Simulation summary

According to DFT-r2SCAN, the Ba-Ca-Rh-In compound BaCa2RhIn [P4/mmm] has a minimum Rh–In interatomic distance of 2.69 angstrom, a minimum Ca–Rh interatomic distance of 2.73 angstrom and a minimum Ba–Ca interatomic distance of 3.83 angstrom.
According to r2SCAN+rVV10, FrHS3 [P21] has a minimum H–S interatomic distance of 1.41 angstrom, a NN S–S separation of 2.05 angstrom and a minimum Fr–S interatomic distance of 3.60 angstrom.
At the DFT-r2SCAN level, BaHfGeO5 [C2/c] shows an energy separation between the two highest valence bands of 0.03 eV.
At the DFT-r2SCAN level, Rh5Zn [Cmmm] shows a R at λ = 450 nm of 73 %, a R at λ = 550 nm of 75 %, a R at λ = 633 nm of 76 % and a R at λ = 650 nm of 77 %.